Calculated properties

At the HSE06 on r²SCAN+rVV10 geometries level, polar orthorhombic (Pca21) ZrO2 with Sc on 12.5% of the cation sites and F on 6.25% of the anion sites (stress-free, one quasi-random Zr28Sc4O60F4 cell, uniform polarization reversal with oxygen crossing the cation planes, through Pbcm) (remark: not checked against measurements) shows an energy barrier for polarization reversal of 141.4 meV per formula unit.
At the r2SCAN level, wurtzite AlN with Sc on 50% of the cation sites, with the dopants filling adjacent basal planes in turn (stress-free, Al24Sc24N48 cell, lowest unconstrained path found for polarization reversal in 48 formula units) (remark: not checked against measurements; the path passes a structure below both polar states; its saddle is one of uniform reversal) shows an energy barrier for polarization reversal of 41.9 meV per formula unit.